{"compound": "rhombohedral AlF3", "system": "interstitial H atom", "method": "DD-RSH-CAM", "remark": "this method missed its lab check", "highest stable charge [e]": 1, "lowest stable charge [e]": -1}
{"compound": "molybdenite (MoS2)", "space_group": "#194", "system": "substitutional Si on the S site", "method": "HSE06", "highest stable charge [e]": 0.00}
{"compound": "β-MoSi2", "system": "interstitial Ru atom", "method": "DD-RSH-CAM", "remark": "a lower state may be missing; this method missed its lab check", "highest stable charge [e]": 0.00, "lowest stable charge [e]": -2}
{"compound": "MgAl2O4 spinel", "system": "interstitial F atom", "method": "DD-RSH-CAM", "remark": "a lower state may be missing; the guest may have taken a host atom's site; a further charge may be stable; this method missed its lab check", "highest stable charge [e]": 1}
{"compound": "an adatom of Sn on free-standing monolayer 2H-WS2", "method": "HSE06", "highest stable charge [e]": 1, "lowest stable charge [e]": 0.00}
{"compound": "ZnInGaO4", "space_group": "#160", "system": "substitutional Sb on the Ga site", "method": "HSE06", "remark": "a further charge may be stable", "highest stable charge [e]": 2, "lowest stable charge [e]": 0.00}
{"compound": "rhombohedral Sb2Te3", "space_group": "#166", "system": "substitutional Si on the Sb site", "method": "HSE06", "remark": "this method missed its lab check", "highest stable charge [e]": 0.00, "lowest stable charge [e]": -1}
{"compound": "CuAu-ordered GaAlAs2", "space_group": "P-4m2", "system": "interstitial F, an ordered alloy", "method": "DD-RSH-CAM", "remark": "a lower state may be missing; this method missed its lab check", "highest stable charge [e]": 1, "lowest stable charge [e]": -1}
{"compound": "WO3", "space_group": "P21/c", "system": "P on O's site, on the 4e site with 2 W neighbours at a mean 1.97 Å", "method": "r2SCAN with HSE06 band edges", "remark": "a lower state may be missing; a further charge may be stable; this method missed its lab check", "highest stable charge [e]": 3, "lowest stable charge [e]": 2}
{"compound": "ordered PbZr0.5Ti0.5O3", "space_group": "#160", "system": "substitutional N on the O site, on the 9b site with 1 Zr + 1 Ti + 1 Pb neighbours at a mean 2.19 Å", "method": "HSE06", "remark": "a further charge may be stable; not checked against measurements", "highest stable charge [e]": 5, "lowest stable charge [e]": -1}
{"compound": "GaSb-I", "system": "interstitial B atom", "method": "DD-RSH-CAM", "remark": "a lower state may be missing; the guest may have taken a host atom's site; this method missed its lab check", "highest stable charge [e]": 1}
{"compound": "α-GeTe", "system": "substitutional Ti on the Ge site", "method": "HSE06", "remark": "this method missed its lab check", "highest stable charge [e]": 1, "lowest stable charge [e]": 0.00}
{"compound": "zinc blende GaAs", "system": "substitutional Se on the As site", "method": "r2SCAN with HSE06 band edges", "remark": "this method missed its lab check", "highest stable charge [e]": 1, "lowest stable charge [e]": 0.00}
{"compound": "In3AlAs4", "space_group": "P-43m", "system": "interstitial Si, an ordered alloy", "method": "DD-RSH-CAM", "remark": "a charge may not be stable; a lower state may be missing; the guest may have taken a host atom's site; a further charge may be stable; this method missed its lab check", "highest stable charge [e]": 4}
{"compound": "Ti_ad on free-standing ML GaS", "method": "HSE06", "highest stable charge [e]": 2, "lowest stable charge [e]": -1}
{"compound": "cristobalite-like GeSe2", "space_group": "I-42d", "system": "interstitial Cl", "method": "DD-RSH-CAM", "remark": "a lower state may be missing; this method missed its lab check", "highest stable charge [e]": 1, "lowest stable charge [e]": -1}
{"compound": "C", "space_group": "Fd-3m", "system": "Er on C's site", "method": "r2SCAN with HSE06 band edges", "remark": "this method missed its lab check", "highest stable charge [e]": 2, "lowest stable charge [e]": -1}
{"compound": "ZrO2", "space_group": "#137", "system": "interstitial Pd atom", "method": "r2SCAN with HSE06 band edges", "remark": "a further charge may be stable; a lower state may be missing", "highest stable charge [e]": 4, "lowest stable charge [e]": 0.00}
{"compound": "HfO2", "space_group": "Pca21", "system": "Sn on Hf's site", "method": "r2SCAN with HSE06 band edges", "remark": "a further charge may be stable", "highest stable charge [e]": 0.00, "lowest stable charge [e]": -2}
{"compound": "zinc blende InAs", "system": "interstitial Na atom", "method": "DD-RSH-CAM", "remark": "a lower state may be missing; this method missed its lab check", "highest stable charge [e]": 1, "lowest stable charge [e]": 0.00}
{"compound": "alpha-SnO", "system": "substitutional Gd on the Sn site", "method": "DD-RSH-CAM", "remark": "a further charge may be stable; this method missed its lab check", "highest stable charge [e]": 1, "lowest stable charge [e]": 0.00}
{"compound": "B1 MgO", "system": "substitutional C on the Mg site", "method": "r2SCAN with HSE06 band edges", "remark": "a further charge may be stable", "highest stable charge [e]": 2, "lowest stable charge [e]": -2}
{"compound": "beta-Si3N4", "system": "interstitial P atom", "method": "r2SCAN with HSE06 band edges", "remark": "a lower state may be missing; a further charge may be stable", "highest stable charge [e]": 2, "lowest stable charge [e]": -3}
{"compound": "4H-SiC", "system": "substitutional Ni on the Si site, on the 2b site with 4 C neighbours at a mean 1.89 Å", "method": "r2SCAN with HSE06 band edges", "remark": "this method missed its lab check", "highest stable charge [e]": 2, "lowest stable charge [e]": -2}